MgScCrS$_4$ (Imma, no. 74), 300 K
functional: r2SCAN
phonon frequency below which 50% of the heat is carried for a grain size of 100 nm: 79 cm-1
phonon frequency below which 90% of the heat is carried for a grain size of 100 nm: 215 cm-1

Zn2TeSe (Cm)
functional: r2SCAN + SOC
undoped Seebeck coefficient at 900 K in the density-of-states scattering model: -818 μV K⁻¹

YIr$_3$B$_2$ (P6/mmm, no. 191)
functional: r2SCAN
Drude plasma frequency in the a direction: 3.4 eV
Drude plasma energy ħω_p in the c direction: 5.9 eV

LaCoTeO6 (P312), at 600 K
functional: r2SCAN+U
phonon thermal conductivity along the a axis: 5.0 W/m-K
LTC along the b-axis: 5.0 W/m-K
lattice thermal conductivity along [001]: 4.0 W/m-K

SrCaCdP2 (Cmc21)
functional: r2SCAN+rVV10
Cd a-axis RMS displacement at 298 K: 0.088 angstrom
rms displacement of Cd along the b axis at 298 K: 0.098 angstrom
rms vibrational amplitude of cadmium in the c direction at 298 K: 0.109 angstrom
P a-axis RMS displacement at 298 K: 0.083 angstrom
rms displacement of P along the b axis at 298 K: 0.089 angstrom
rms vibrational amplitude of phosphorus in the c direction at 298 K: 0.107 angstrom

tetragonal CsHF$_2$
functional: r2SCAN
cell volume per atom: 18.3 A^3/atom

Hf(AsO4)F (C2/m)
functional: r2SCAN
mean phonon frequency ⟨ω⟩ for Hf atoms: 160 cm-1
mean phonon frequency ⟨ω⟩ for As atoms: 353 cm-1
mean phonon frequency ⟨ω⟩ for O atoms: 479 cm-1
mean phonon frequency ⟨ω⟩ for F atoms: 318 cm-1

FeSnSbO$_6$ (P4$_2$nm, no. 102), 600 K
functional: r2SCAN+U
a-axis κ$_{ph}$ within one 100 nm crystallite: 7.2 W/m-K
κ$_L$ along b in a single 100 nm grain: 7.2 W/m-K
lattice thermal conductivity along the c axis within a single 100 nm grain: 7.6 W/m-K